DFT results

compound, space group, theory, remark, result
TiSnPtS6, R3, SevenNet-0+D3(BJ) (machine-learned potential), doubtful: it relaxed to a cell whose proportions differ from the given one's by over 8%, VRH shear modulus G 13.09 GPa; Young's modulus E in the Hill approximation 35.68 GPa; elastic tensor component C11 103.4 GPa; elastic tensor component C12 42.96 GPa; elastic tensor component C13 25.39 GPa; elastic tensor component C33 43.13 GPa
Ti2CrCo, P4/mmm, MACE-MPA-0 (machine-learned potential), -, VRH shear modulus G 57.49 GPa; Young's modulus E in the Hill approximation 154.9 GPa; elastic tensor component C11 271.1 GPa; elastic tensor component C12 119.8 GPa; elastic tensor component C13 116.3 GPa; elastic tensor component C33 270.1 GPa
Nb3Ni5Sb5, C2, SevenNet-l3i5 (machine-learned potential), -, "VRH shear modulus G 29.55 GPa; Young's modulus E in the Hill approximation 81.04 GPa; ν_VRH 0.371; longitudinal sound velocity vl (polycrystalline) 4.386 km s⁻¹; speed of sound (shear waves, polycrystal) 1.985 km s⁻¹; Debye characteristic temperature from elastic data 245.0 K"
MnFeNi5Ga, Amm2, r2SCAN, doubtful, VRH shear modulus G 67.42 GPa; Young's modulus E in the Hill approximation 179.8 GPa; maximum phonon frequency at Γ (simulation cell) 313.6 cm^-1; formation energy referenced to the P-6m2 phases of MnFe6Ga and MnNi6Ga -11.33 meV/atom; ν_VRH 0.333; longitudinal sound velocity vl (polycrystalline) 5.609 km s⁻¹